Calculated properties

Calculations on the (010) surface of K2PtSb2 [Cmcm] (14.5 Å film) with HISS (remark: doubtful: it includes the strain energy of another functional's geometry) yield a surface energy of 0.2 J/m2.

With r2SCAN meta-GGA, we obtain for vanadium on the manganese site in MnCoPd3Ni3 [P4mm] (substituted fraction x = 1/4) (remark: doubtful) a density of states within about 0.4 eV of the Fermi level of 0.807 states/eV per atom, a spin polarisation near the Fermi level of -51.82 %, a net spin moment of the cell of 29.89 μB and a largest spin moment on one atom of 3.883 μB.

Calculations on Ti4Nb2CN5 [C2/m] with r2SCAN meta-GGA yield a density of states within about 0.4 eV of the Fermi level of 0.400 states/eV per atom.

Calculations on arsenic on the indium site (As_In) in Ti2InN [P63/mmc] (12.5% As-doped) with GGA-PBEsol yield a density of states within about 0.4 eV of the Fermi level of 0.551 states/eV per atom.

With BEEF-vdW, we obtain for CrRuFeGe [R3m] (remark: doubtful: the moment doesn't fit the electron count, so bands are partly filled on this k-mesh) a largest spin moment on one atom of 2.038 μB.

Calculations on the (100) surface of Ba8Au2P [C2/m] (13.2 Å film) with HSE06 hybrid DFT yield a density of states within about 0.2 eV of the Fermi level of 0.724 states/eV per atom.

With GGA-PBEsol, we obtain for the (110) surface of Li4IrO4 [I4/m] (slab thickness = 10.1 Å) (remark: not the ground state) an electron affinity of 3.9 eV.

Calculations on BaAg3In4 [P4/mmm] with PET-OMAD-S (machine-learned potential) yield an energy of formation of -0.2 eV/atom.

Calculations on the (100) surface of CsRb4I5 [Immm] (slab thickness = 7.8 Å) with HSE06 hybrid DFT yield a surface energy of 0.2 J/m2.

With r2SCAN meta-GGA, we obtain for the (11-20) surface of SrLaCu2Sb2 [P-3m1] (4.4 Å film) a density of states within about 0.2 eV of the Fermi level of 0.649 states/eV per atom.

Calculations on a neutral palladium monovacancy (V_Pd) (next to 4 Cu, 4 Pd and 4 Sn) in Pd4Cu3Sn2 [C2/m] (36-atom supercell, referenced to the pure elements) with GGA-PBEsol yield a defect formation energy of 1.3 eV.

With r2SCAN meta-GGA, we obtain for the (110) surface of Co2PtNi2Al5 [P4/mmm] (slab thickness = 8.0 Å) a density of states within about 0.2 eV of the Fermi level of 0.507 states/eV per atom.

Calculations on a neutral hafnium monovacancy (V_Hf) (site 2 of 4) in a sheet of Hf4S7Se (supercell of 36 atoms) with GGA-PBEsol yield a work function of 6.4 eV.

With r2SCAN meta-GGA, we obtain for Se substituting for S (site 2 of 3) in Sc5GeS5 [C2/m] (1 in 20) a lattice constant a of 11.79 Å, a lattice constant b of 5.271 Å, a lattice constant c of 7.445 Å, a mean distance from the doped site to its 5 nearest neighbours of 2.695 Å and a change in volume per atom of 0.573 %.

Calculations on tin on the gallium site (Sn_Ga) (site 5 of 5) in Ga5Al2Sb7 [Cm] (substituted fraction x = 1/15) with MACE-MPA-0+D3(BJ) (machine-learned potential) yield a substitution energy of 0.4 eV.

Calculations on a neutral zirconium monovacancy (V_Zr) in HfZrIr4Zn2 [P4/mmm] (32-atom supercell, referenced to the pure elements) with BEEF-vdW (remark: doubtful: it includes the strain energy of another functional's geometry) yield a defect formation energy of 4.3 eV.

Calculations on the (11-20) surface of Co2Pd2Ni [R3m] (7.8 Å film) with r2SCAN meta-GGA yield a work function of 4.5 eV.

Calculations on the (100) surface of Y3PSb2 [I4/mmm] (6.3 Å film) with r2SCAN meta-GGA yield a mean distance to the nearest neighbour of 2.891 Å, a distance between the film's outermost nuclei of 4.693 Å and a shortest distance between two atoms of 2.757 Å.

With HSE06 hybrid DFT, we obtain for Au3Ag5 [I-4m2] a theoretical band gap of 0.0 eV.

With r2SCAN meta-GGA, we obtain for MgTi4InC2 [P-6m2] a lattice constant a of 3.114 Å and a lattice constant c of 14.55 Å.

Calculations on neutral hydrogen at an interstitial site (H_i) in Ta5AlSi2 [I4/mcm] (supercell of 32 atoms) with MS-PBEl yield a density of states within about 0.4 eV of the Fermi level of 0.277 states/eV per atom.

Calculations on a (10-10)-oriented film of Cs2CaCdI6 (≈7-Å-thick layer) with WC yield an electron affinity of 2.8 eV.

With AM05, we obtain for ruthenium on the iron site (Ru_Fe) in MnFe2Ni2 [R-3m] (substituted fraction x = 1/14) (remark: doubtful) a net spin moment of the cell of 64.76 μB.

Calculations on a nanosheet of Si2Se with DFT-LDA yield an ionization energy of 4.6 eV.

Calculations on BaCa3Rh8In4 [R-3m] with SevenNet-l3i5 (machine-learned potential) yield an elastic Debye temperature of 188.7 K.

With r2SCAN meta-GGA, we obtain for the (010) surface of Al5PAsSb3 [Imm2] (6.3 Å film) an ionization energy of 5.0 eV.

Calculations on the (100) surface of orthorhombic calcium metagermanate perovskite (slab thickness = 5.3 Å) with GGA-PBEsol yield an ionization energy of 5.3 eV.

Calculations on YCo2Ga2 [Cmme] with r2SCAN meta-GGA yield a lattice constant a of 5.747 Å, a lattice constant b of 5.752 Å and a lattice constant c of 9.546 Å.

With GGA-PBEsol, we obtain for Bi3PS3 [P21/m] (remark: doubtful: the gap is so narrow that the bands may be inverted) a mean electron mass of 0.09 m_e.

Calculations on a neutral C vacancy (site 4 of 5) in Ta3TiVC5 [R3m] (40-atom cell) with r2SCAN+SOC (remark: doubtful: the cells may differ in a second way, such as a distortion that only some of them made, so their differences needn't come from the stated change) yield a density of states within about 0.4 eV of the Fermi level of 0.348 states/eV per atom.

Calculations on Ta2AgAl3 [P63/mmc] with EAM (force field) (remark: doubtful: it relaxed to a cell whose proportions differ from the given one's by over 8%) yield a shear modulus (Hill average) of 26.55 GPa, a Young's modulus (Hill average) of 74.41 GPa, an elastic constant C11 of 164.8 GPa, an elastic constant C12 of 102.8 GPa, an elastic constant C13 of 102.2 GPa and an elastic constant C33 of 186.9 GPa.

With GGA-PBEsol, we obtain for the (010) surface of TaWMo2 [Imm2] (slab thickness = 4.5 Å) a density of states within about 0.2 eV of the Fermi level of 1.341 states/eV per atom.